* Pb2SSnSrTe3 in Pm, -2% uniaxial strain along [100]: HLE17 hole effective mass (harmonic mean over directions) 0.212 m0
* C6H6INO in P21, at 1.5 GPa: rVV10 hole effective mass (harmonic mean over directions) 1.315 m0
* LaLuCu2O4 in P-3m1: SCAN (remark: doubtful) hole effective mass (harmonic mean over directions) 1.673 m0
* CCuNS in P63mc: PBEsol hole effective mass (harmonic mean over directions) 0.717 m0
* F3InNi in Pm-3m: mBJ hole effective mass (harmonic mean over directions) 1.560 m0, highest spin moment of any atom 1.840 μ_B
* Ca2NiO6Pd in R-3, R-3 order with 100% unlike pairs: r2SCAN-L hole effective mass (harmonic mean over directions) 4.623 m0
* C8H20Cl4Se2Sn in P21/c: SG4 hole effective mass (harmonic mean over directions) 3.076 m0
* BiI6MgTl in P312: r²SCAN (remark: doubtful) hole effective mass (harmonic mean over directions) 2.849 m0
* SbOBr in P4/nmm, +3% biaxial strain in the (001) plane: r2SCAN+D3(BJ) hole effective mass (harmonic mean over directions) 0.782 m0, energy relative to the unstrained structure 17.61 meV atom⁻¹, mean in-plane normal stress in the tension-positive convention 4.652 GPa
* KLaO6SnZr in I-4, +1% biaxial strain in the (110) plane: PBEsol hole effective mass (harmonic mean over directions) 1.666 m0, energy relative to the unstrained structure 2.569 meV atom⁻¹, mean in-plane normal stress in the tension-positive convention 3.230 GPa
* BaPbAl4O8 in Pm: r²SCAN (remark: doubtful) hole effective mass (harmonic mean over directions) 1.698 m0
* Rb2FeSe2 in Ibam: HISS (remark: doubtful: it relaxed to a cell whose proportions differ from the given one's by over 8%) hole effective mass (harmonic mean over directions) 0.660 m0, highest spin moment of any atom 3.667 μ_B
* CdP2 in Pna21, +1% biaxial strain in the (100) plane: PBEsol hole effective mass (harmonic mean over directions) 0.547 m0, energy relative to the unstrained structure 1.298 meV atom⁻¹, mean in-plane normal stress in the tension-positive convention 0.919 GPa
* AgBrCaTe in R-3m: r²SCAN hole effective mass (harmonic mean over directions) 0.559 m0
* InO4W in P-3m1, -3% biaxial strain in the (10-10) plane: r²SCAN (remark: doubtful) hole effective mass (harmonic mean over directions) 2.916 m0
* Ag3AuS2 in R32: LDA hole effective mass (harmonic mean over directions) 0.738 m0
* C38H52N2Se2 in P-1: r2SCAN+D4 hole effective mass (harmonic mean over directions) 1.862 m0
* O6Ta2Zn in C2, +2.4% biaxial strain in the (001) plane, other dimensions held: r²SCAN hole effective mass (harmonic mean over directions) 2.029 m0, energy relative to the unstrained structure 13.46 meV atom⁻¹, mean in-plane normal stress in the tension-positive convention 7.349 GPa
* C3Se8 in P-1, at 1 GPa: PBEsol+D3 hole effective mass (harmonic mean over directions) 0.904 m0
* Cl2HgKNO3 in P63/mmc: PBEsol (remark: doubtful) hole effective mass (harmonic mean over directions) 9.211 m0
* AgCs2F6Rh in Fm-3m: PBEsol (remark: doubtful) hole effective mass (harmonic mean over directions) 7.146 m0
* Bi3SbO2S4 in Cm, at 4.5 GPa: PBEsol (remark: doubtful) hole effective mass (harmonic mean over directions) 0.838 m0
* InTlF6 in R-3, on the lattice of InRhF6: mBEEF (remark: doubtful) hole effective mass (harmonic mean over directions) 2.101 m0
* C11H20N2O3 in P1: optB88-vdW (remark: doubtful) hole effective mass (harmonic mean over directions) 4.306 m0
* scheelite-type CaMoO4 in I41/a: rVV10 (remark: doubtful) hole effective mass (harmonic mean over directions) 2.159 m0
* Al4CN2Se in I-42m: PBEsol (remark: doubtful) hole effective mass (harmonic mean over directions) 0.660 m0
* O2Si in P6322, -2% uniaxial strain along [1-100]: SCAN (remark: doubtful) hole effective mass (harmonic mean over directions) 1.674 m0
* BN2Sc in P3m1: rMS-RPBEl hole effective mass (harmonic mean over directions) 1.229 m0
* SnO2 in Ama2: mBJ (remark: doubtful) hole effective mass (harmonic mean over directions) 4.629 m0
* Br2CsH in I4/mcm, +0.75% shear strain between [110] and [001]: r²SCAN (remark: doubtful) hole effective mass (harmonic mean over directions) 1.298 m0
* C10H11NTe in P-1, at 4 GPa: optPBE-vdW hole effective mass (harmonic mean over directions) 1.515 m0
* 8H-CSi in P63mc: PBEsol hole effective mass (harmonic mean over directions) 0.619 m0; vs experimental value: CSi (alpha, wurtzite, P63mc): hole mass 1 m_e (300 K)